DFT results

Compound; Space group; Case; Theory; Remark; Result
CsCl-type HgLi; -; -; the Boltzmann equation for a metal (r2SCAN, scaled by Ziman's formula, with PBEsol's spin-orbit correction); -; phonon-limited resistivity at 77 K by Ziman's formula in r2SCAN, with any correction for spin-orbit coupling 2.73 μΩ cm
Ga₅Cu₂La; Immm; -; DFT-r2SCAN; -; volume 17.5 Å³/atom
Cu₂Y₅Te₂; Cmce; -; r2SCAN+rVV10; -; "width of the hyperbolic range of photon energy 0.00 eV; chroma C* 17; lightness L* 64; redness a* 15; yellowness b* 8; least plasma energy over polarisations 1.04 eV"
Sc3AsS2; P-3m1; spin-orbit: if heavy; DFT-r2SCAN; -; "logarithmic mean energy of the phonons that couple in r2SCAN, with any correction for spin-orbit coupling 20.2 meV; London penetration depth without defects in r2SCAN, with any correction for spin-orbit coupling 48 nm; coherence length without defects 392 nm; spread of the superconducting gap over the Fermi surface in r2SCAN, with any correction for spin-orbit coupling 67 %; product of λ and the phonons' mean square energy in r2SCAN, with any correction for spin-orbit coupling 259 meV²"
AgCu₆(107); Immm; -; DFT-r2SCAN; -; surface energy 1.51 J/m2
ThLa₂Se₅; Pnma; -; Boltzmann equation in r2SCAN; -; "share of the lattice thermal conductivity that is tunnelling between modes at 300 K by the Boltzmann equation in r2SCAN 14.20 %; ratio of the best direction's lattice thermal conductivity to the worst's at 300 K by the Boltzmann equation in r2SCAN 1.24; lattice thermal conductivity in its worst direction at 300 K by the Boltzmann equation in r2SCAN 1.40 W/(m K); mean width of the phonons, as a share of their frequency, at 300 K by the Boltzmann equation in r2SCAN 1.58 %; mean lattice thermal conductivity in r2SCAN at 300 K 1.58 W/(m K)"
Sc5Co4Ag; P4/mmm; -; r2SCAN, from the elastic constants; -; "longitudinal sound speed of a polycrystal 5.45 km/s; shear sound speed of a polycrystal 3.14 km/s; Debye temperature from the elastic constants 409 K"
Zn₄MgO₅; P3m1; -; harmonic phonons in HSE06 (as a correction to r2SCAN's); -; "mean phonon frequency by HSE06 337 cm⁻¹; zero-point energy by HSE06 62.6 meV per atom; lowest phonon among the waves that double the cell (negative if imaginary) by HSE06 18 cm⁻¹; top of the phonon spectrum by HSE06 657 cm⁻¹; root-mean-square displacement of O along one axis at 0 K by HSE06 0.0536 Å; mean force constant of O by HSE06 205 N/m"
TiSBr; Pmmn; -; r2SCAN+D4; -; "shear modulus 24 GPa; Young's modulus 55 GPa"
Ca₅P₈; C2/m; -; an optimally tuned hybrid; -; calculated band gap 2.00 eV
MgFeSi2O6; C2/c; -; r2SCAN+U; -; bulk modulus 122 GPa
Zn2GeSiN4; P21; (10-2) surface; DFT-r2SCAN; -; surface energy 2.05 J/m2
AlW; P4/nmm; -; the Boltzmann equation for a metal (on r2SCAN's electron-phonon coupling, with PBEsol's spin-orbit correction); -; "mean free path of electrons at 300 K in r2SCAN, with any correction for spin-orbit coupling 8.4 nm; phonon-limited resistivity at 300 K in r2SCAN, with any correction for spin-orbit coupling 18.15 μΩ cm; resistivity at 300 K of a square wire 8 nm wide in r2SCAN, with any correction for spin-orbit coupling 30.3 μΩ cm; Drude lifetime of the electrons at 300 K in r2SCAN, with any correction for spin-orbit coupling 14.0 fs; ratio of the highest to the lowest resistivity by direction in r2SCAN, with any correction for spin-orbit coupling 2.83; phonon-limited resistivity at 300 K along the best direction in r2SCAN, with any correction for spin-orbit coupling 14.24 μΩ cm"
MoVHf; Imma; -; G0W0@r2SCAN; -; "lifetime of electrons at 2 eV by G0W0 7.3 fs; inelastic mean free path of electrons at 2 eV by G0W0 1.77 nm; inelastic mean free path of electrons at 5 eV by G0W0 0.5 nm; lifetime of holes at 2 eV by G0W0 3.2 fs; inelastic mean free path of holes at 2 eV by G0W0 0.7 nm"
Zr₃La₂Si₄(001); P2₁/c; -; DFT-r2SCAN; -; surface energy 1.45 J/m2
FeOBr; Pmmn; -; r2SCAN+U; -; bulk modulus 31 GPa
TiBaF₆; Fm-3m; -; r2SCAN+U+rVV10, without spin-orbit coupling, over all directions; -; mean electron effective mass 7.64 m_e
L21 GaTaNi₂; -; -; DFT-r2SCAN; -; "shear modulus 52 GPa; Young's modulus 144 GPa"
HfGeS; P4/nmm; -; the Boltzmann equation for a metal (r2SCAN, scaled by Ziman's formula, with PBEsol's spin-orbit correction); -; phonon-limited resistivity at 77 K by Ziman's formula in r2SCAN, with any correction for spin-orbit coupling 3.41 μΩ cm
Ga₂GeSe(112); P-4m2; -; r2SCAN+rVV10; -; surface energy 0.73 J/m2
GdBiO3; R-3; -; DFT-r2SCAN; without scattering by spins; "lattice thermal conductivity along a at 300 K by the Boltzmann equation in r2SCAN 3.38 W/(m K); lattice thermal conductivity along b at 300 K by the Boltzmann equation in r2SCAN 3.38 W/(m K); lattice thermal conductivity along c at 300 K by the Boltzmann equation in r2SCAN 2.85 W/(m K); mean lattice thermal conductivity with one isotope of each element at 300 K by the Boltzmann equation in r2SCAN 3.21 W/(m K); lattice thermal conductivity in its best direction at 300 K by the Boltzmann equation in r2SCAN 3.38 W/(m K)"
GaInAsP; R3m; -; DFT-HSE06; -; calculated least direct gap 0.71 eV
Al₂Ca₃O₆; R3; -; DFT-HSE06; -; calculated least direct gap 5.25 eV
wolframite-type NbScO₄; P2/c; temperature: 300; Boltzmann equation in the hybrid HSE06; -; "mean lattice thermal conductivity at 300 K by the Boltzmann equation in HSE06 8.51 W/(m K); lattice thermal conductivity in its worst direction at 300 K by the Boltzmann equation in HSE06 5.90 W/(m K); ratio of the best direction's lattice thermal conductivity to the worst's at 300 K by the Boltzmann equation in HSE06 1.84; mean width of the phonons, as a share of their frequency, at 300 K by the Boltzmann equation in HSE06 1.84 %; share of the lattice thermal conductivity that is tunnelling between modes at 300 K by the Boltzmann equation in HSE06 5.97 %"